Calculated properties

Crystal; Space group; System; Functional; Remark; θ_min at the Cd core [°]; Widest bond angle at the cadmium core [°]; Lowest Voronoi volume change per atom with respect to the bulk, Cd core [%]; Maximum Voronoi volumetric strain of an atom at the Cd core, relative to bulk [%]
cadmium telluride; F4̄3m; interstitial-type Frank partial dislocation, b = 1/3⟨111⟩, line direction ⟨110⟩, stacking fault on (111), lowest-energy core structure found, dislocation dipole array with core separation 24 Å; DFT-r2SCAN; not checked against measurements; 76; 154; -9.7; 6.2